First-principles data

## Cs2TiW3O12 (space group R-3m)
r2SCAN, on the structure from HSE06 results
optical relative permittivity at the r²SCAN level: 5.33

## AlH6LiRb2 (space group P-3m1)
the Bethe-Salpeter equation for an X-ray absorption spectrum (on r2SCAN's bands) results
BSE absorption cross-section at the first Li K-edge peak: 10.36 Mb

## alpha-GaLiO2
r2SCAN+rVV10 results
theoretical density: 5.18 g/cm³
decomposition energy (negative if stable): 18 meV/atom
energy of cohesion: 4.82 eV/atom
measured: GaLiO2 (orthorhombic, Pna21): density = 4.175 g/cm³

## OSSrZn (space group P6_3mc)
DFT (r2SCAN) results
static εr: 10.2

## BiPd2Tb (space group Fm-3m)
DFT (r2SCAN) results
remark: 4f moments left out
net magnetic moment μ: 0.00 μB per atom

## SrCu2O2 (space group I41/amd)
hybrid DFT (HSE06) results
volume: 14.8 Å3/atom

## KGeI3 (space group P21)
r2SCAN+rVV10 results
E_f: -0.85 eV/atom

## RbLiWO4 (space group P63)
DFT (r2SCAN) results
net magnetic moment μ: 0.00 μB per atom

## B3C3Sr (space group Pm-3n)
DFT (r2SCAN) results
net magnetic moment μ: 0.00 μB per atom

## O4PSb (space group P2_1/m)
DFT (r2SCAN) results
net magnetic moment μ: 0.00 μB per atom

## NaTaN2 (space group R-3m)
r2SCAN+rVV10 results
remark: without LO-TO splitting
highest phonon wavenumber at q = 0 (without LO–TO splitting): 683 1/cm

## PtTe4Y5 (space group C2/m)
r2SCAN+rVV10 results
theoretical density: 6.70 g/cm³
energy of cohesion: 5.34 eV/atom
density of states at the Fermi level: 0.489 per eV per atom

## Cs2H2Pd3 (space group R-3m)
DFT (r2SCAN) results
calculated E_gap: 0.00 eV

## I4In3Tl (space group Pm)
r2SCAN+rVV10 results
volume: 36.6 Å3/atom

## Be2Tc (space group Fd-3m)
PBEsol with the coupling to phonons results
Sommerfeld coefficient: 4.43 mJ/(mol K²)

## GeIn3Sr (space group I4mm)
DFT (r2SCAN) results
volume: 27.7 Å3/atom

## MgRuSc2 (space group P4/mmm)
DFT (r2SCAN) results
resistivity ρ at 300 K: 15.0 μΩ-cm

## BaGeHIn (space group P3m1)
DFT (r2SCAN) results
calculated Kane energy at the minimum direct band gap: 10.71 eV
calculated optical absorption edge minus bandgap: 0.05 eV

## Li3Pd2H (space group P-3m1)
DFT (r2SCAN) results
net magnetic moment μ: 0.00 μB per atom

## As2Au2Th (space group P-3m1)
DFT (r2SCAN) results
volume: 22.8 Å3/atom

## Ac2O9Zr3 (space group P2/c)
DFT (r2SCAN) results
E_f: -3.73 eV/atom

## FeIrY (space group Imma)
r2SCAN, from the Fermi surface results
average plasma frequency: 3.87 eV

## CaCl3I (space group P2/m)
r2SCAN+rVV10 results
volume: 31.6 Å3/atom

## HfS2Tl (space group P6_3/mmc)
DFT (r2SCAN) results
volume: 25.0 Å3/atom

## CInLa3 (space group Pm-3m)
PBEsol, harmonic results
lowest non-acoustic phonon frequency at Γ using the PBEsol functional (negative values denote imaginary modes): -161 1/cm
ω_max(Γ) (PBEsol, no NAC): 131 1/cm
min ωph(q) over cell-doubling q (PBEsol, < 0 if imaginary): -95 1/cm
most negative phonon frequency (PBEsol, 0 if no imaginary modes): -161 1/cm
PBEsol highest phonon frequency ω_max: 383 1/cm

## BaGa2Te4 (space group C222)
r2SCAN+rVV10 results
net magnetic moment μ: 0.00 μB per atom

## BeH4KLi (space group P6_3)
DFT (r2SCAN) results
largest squared coupling factor of the longitudinal thickness mode: 1.4 %
d33,max: 3.9 pC/N
largest e33 over all crystal orientations: 0.19 C/m²
highest e31,f of a substrate-clamped film: 0.04 C/m²
maximum piezoelectric voltage constant g33: 80.0 mV m/N
maximum piezoelectric energy-harvesting FOM (e31,f)²/(ε_0ε_r): 0.0 GPa

## Rb2Te5 (space group C2/m)
hybrid DFT (HSE06) results
calculated minimum direct band gap: 1.09 eV

## Cl2Ge2S (space group Cmcm), start: r²SCAN
GW (G0W0@r2SCAN) results
calculated E_gap: 1.70 eV

## WSiSe4 (space group Pca21)
r2SCAN+rVV10 results
E_f: -0.53 eV/atom

## CN2Zn (space group I-42d)
the Bethe-Salpeter equation (on r2SCAN's bands) results
BSE-calculated electron–hole binding energy of the lowest-lying spin-singlet exciton: 0.798 eV
energy offset ΔE of the lowest optically bright exciton from the lowest singlet state: 55 meV
splitting between the lowest singlet and the first non-dark singlet: 55 meV
exciton singlet–triplet splitting: 481.7 meV

## ordered Cd0.75Zn0.25GeO3 (space group R3)
DFT (r2SCAN) results
theoretical density: 6.70 g/cm³
decomposition energy (negative if stable): 23 meV/atom
energy of cohesion: 4.37 eV/atom